Computed values

| Crystal | Space group | Method | Result |
|---|---|---|---|
| K₂Cd(SeO₃)₂ | No. 166 | r²SCAN | in-plane electron effective mass m*ab 0.62 m_e; electron effective mass along c 1.4 m_e |
| CuPdTe₄ | No. 10 | r²SCAN+rVV10 | Pd NQCC (absolute value) 22.9 MHz; highest NQR transition frequency for Pd 6.48 MHz |